First-principles data

According to r²SCAN, the (100) surface of kingstonite (Rh3S4) (C2/m) has a surface energy of 0.79 J/m2.
At the r²SCAN level, the (11-23) face of Zr3ON (R-3, no. 148) shows a workfunction of 3.65 eV.
At the r²SCAN+rVV10 level, HfTi2O6 (C2/m, no. 12) shows a shear modulus G of 77 GPa and a Young's modulus of elasticity of 201 GPa.
At the r²SCAN level, BaSrLa8Si6O26 (P3, no. 143) shows a B0 of 122 GPa.